Simulation summary

## rhombohedral F6Ga3NaO8Se2 (#166)
a calculation of effective masses (r2SCAN on HSE06's structure, without spin-orbit coupling) results
electron DOS mass: 0.56 mₑ
hole DOS mass: 16.65 mₑ
average hole effective mass: 8.63 mₑ
minimum energy separation to the next conduction band for states near the CBM: 1.62 eV
electron effective mass in the lightest direction: 0.53 mₑ
heaviest principal electron mass: 0.66 mₑ